Calculated properties

* V-Mo-Sn compound V₂MoSn (#40), (010) biaxial strain, ε = +0.75%: r2SCAN mean atomic volume 15.6 Å^3/atom
* Pt-Pd-Cu compound PtPd₂Cu₆ (#12): PBEsol mean atomic volume 12.6 Å^3/atom
* Cu4IrNiAl6 (P4mm): SevenNet-l3i5 (machine-learned potential) elastic constant C44 48.82 GPa, Poisson's ratio (Voigt–Reuss–Hill average) 0.405, polycrystalline longitudinal sound velocity 4.506 km/s, speed of sound (shear waves, polycrystal) 1.801 km/s, θ_D from the mean sound velocity 257.0 K
* AlIn5P6 (P31m): PBEsol electron effective mass m* 0.08 m₀
* TiSn₃S₇Se (#160), uniaxial [0001] strain of -2%: HSE06 unit-cell parameter a 7.472 Å, unit-cell parameter c 17.06 Å, density ρ 4.272 g cm⁻³, mean distance to the closest neighbouring atom 2.503 Å, shortest center-to-vertex distance in the Sn coordination polyhedron 2.559 Å, distance from tin to the furthest atom in its first coordination sphere 2.674 Å
* HfAuZn4 (P6/mmm), -0.8% uniaxial strain along [0001]: PBEsol mean atomic volume 15.3 Å^3/atom
* CuSbS₂ (#160): PBEsol density ρ 4.580 g cm⁻³, mean distance to the closest neighbouring atom 2.351 Å, unit-cell parameter a 4.391 Å, unit-cell parameter c 16.24 Å, ⟨d_NN⟩ (Sb site, 4-fold coordination) 2.528 Å [observed: CuSbS2 (chalcostibite, Pnma): density = 5.01 g/cm³ (calculated from X-ray cell)]
* ordered HgTe₀.₅S₀.₅ (#1), uniaxial [100] strain of +1.2%: PBEsol distance from mercury to the furthest atom in its first coordination sphere 3.135 Å, mean transverse normal strain -0.286 %